At the r²SCAN on r²SCAN+rVV10 geometries level, a surface Al atom (bonded to F and 4 O, and to F of the adsorbate; 1.9 Å below the adsorbate-free surface's top heavy atom) beside intact adsorbed hexafluorobutadiene on a-Al$_{2}$O$_{3}$ (7.2 F/nm²) (coverage 0.90 × 10¹⁴ cm⁻²) (remark: one small patch, and a learned potential made the glass; the surface is metastable, as it has a lower form) shows an Al Bader charge (ground state) of 2.53 e and a Bader charge on Al in the core-hole state, including the charge of the hole of 3.00 e.